First-principles data

PET-OMAD-S (machine-learned potential) run on (001)-oriented rock salt titanium mononitride surface (Fm-3m), 10.5 Å film finished: surface energy per unit area = 1.38 J/m^2
SevenNet-l3i5 (machine-learned potential) run on CoIrGeSi (P2₁) finished: softest optical mode frequency at q = 0 (negative if unstable) = 89.10 cm⁻¹
PBE+D3 run on (10-10)-oriented wurtzite aluminum nitride surface (P6₃mc), 10.8 Å film finished: conduction band minimum below the vacuum level = 2.97 eV; vs experiment: AlN (P63mc): electron affinity = 1.9 eV
LDA run on BiSbS₃ (R3m), 2D slab, 3 layers finished: computed band-gap energy = 0.43 eV
PBE run on PbSiO3 (Pm-3m), F substituting for O, 1 in 24 finished: lattice parameter a = 3.779 Å, ⟨d⟩ from the doped site to its 2 NNs = 2.114 Å, change in average atomic volume = 2.939 %
PBEsol run on galena (lead(II) sulfide), neutral V_Pb, 32-atom cell, S-rich finished: E_f = 1.25 eV
PBE run on manganese disilicide (MnSi₂) (I4/mcm), (101) surface, 5.4 Å film (remark: doubtful) finished: surface energy per unit area = 1.68 J/m^2
MACE-MPA-0 (machine-learned potential) run on Fe-Co-Ni-Pd compound FeCo₂Ni₂Pd₃ (Pm) finished: E_f = 0.02 eV atom⁻¹
r2SCAN run on (100)-oriented Pb₄S₂SeTe surface (C2/m), 14.1 Å film finished: average nearest-neighbour interatomic distance = 2.823 Å, extent of the slab's atomic coordinates along the surface normal = 14.04 Å, min. internuclear distance = 2.623 Å
LDA run on (110)-oriented zinc blende gallium(III) arsenide surface, 16.3 Å film finished: E_vac − E_VBM = 5.09 eV; vs experiment: ionisation energy = 5.47 eV ((110) face, 300 K, photoelectric threshold)
SevenNet-l3i5+D3(BJ) (machine-learned potential) run on Rb₂KB₂Ta₃O₁₂ (Amm2) finished: E_f = -2.67 eV atom⁻¹
r2SCAN run on As2S3 (P-1), sheet, 2 layers finished: conduction band minimum below the vacuum level = 3.54 eV
PBE run on rock-salt YSb (Fm-3m), (001) surface, 18.6 Å film finished: surface energy per unit area = 0.53 J/m^2
LDA run on ordered Ta₀.₆Nb₀.₄ (C2/m), Mo_Ta (site 2 of 2), 1 in 15 finished: lattice parameter a = 10.24 Å, b-axis length = 3.245 Å, lattice parameter c = 7.235 Å, ⟨d⟩ from the doped site to its 8 NNs = 2.775 Å, change in average atomic volume = -0.598 %
PBE run on vanadium molybdenum germanide VMoGe₄ (P2₁/m), (010) surface, 3.4 Å film finished: computed band-gap energy = 0.00 eV
HSE06 run on GeSe, Al substituting for Ge in a sheet, 25% Al (remark: doubtful: the step to a band edge, which was taken from another method's bands, may not hold here) finished: computed energy gap between occupied and unoccupied states = 0.000 eV